Calculated properties

| Formula | Symmetry | Case | expt. | Functional | Remark | Result |
|---|---|---|---|---|---|---|
| Sn₄Bi₂Se₇ | C2/m, no. 12 | tin-site antimony (site 2 of 2), with 12.5% antimony | - | AM05 | - | density of states within about 0.4 eV of the Fermi level 0.175 states/eV per atom |
| ScInN₂ | P2/m, no. 10 | nitrogen-site oxygen (site 4 of 4), 1 of 12 replaced | - | PBEsol | - | calculated widest gap near the Fermi level 1.409 eV; calculated gap between filled and empty levels 0.000 eV |
| VFe2Co | P4/mmm | - | - | PBEsol | doubtful | lattice constant a 2.863 Å; lattice constant c 5.438 Å; density 8.253 g/cm³; mean distance to the nearest neighbour 2.437 Å; shortest distance between two atoms 2.436 Å |
| pyrite-type ZnSe₂ | - | (1 1 0) face, 6.7 Å thick film | - | PBE | - | surface energy 0.35 J/m2 |
| LaPd₂Ge₂ | I4/mmm, no. 139 | (1 0 0) face, 4.3 Å thick film | - | PBE | - | work function 3.83 eV |
| AsP₃Nb₄O₁₆ | P1, no. 1 | - | - | PBEsol | doubtful | electron effective mass 0.99 m_e |
| P-AuBr | - | - | - | PBE+D3 | - | hole mass (harmonic mean over directions) 0.959 m_e |
| GaAs | R3̄m, no. 166 | (0001) face, 6.7 Å thick film | GaAs (zinc-blende, F-43m): surface energy = 0.86 J/m² ((110) face) | PBEsol+D3 | doubtful: it includes the strain energy of another functional's geometry | surface energy 1.08 J/m2 |
| Cd3SeS2 | Imm2 | (100) surface, 8.4 Å film | - | HSE06@PBE | - | calculated band gap 2.42 eV |
| La₂PtO₄ | I4/mmm, no. 139 | - | - | MACE-MPA-0 (machine-learned potential) | - | volume 15.5 Å³/atom |
| polar orthorhombic ZrO₂ | - | (1 0 0) face, 5.3 Å thick film | bulk ZrO2 (phase not stated): band gap = 5.8 eV (indirect) | PBEsol | - | calculated band gap 3.76 eV |
| monoclinic MoTe₂ | - | 2D sheet, thickness 1 layer | - | PBE+D3(BJ) | - | density of states within about 0.2 eV of the Fermi level 0.259 states/eV per atom |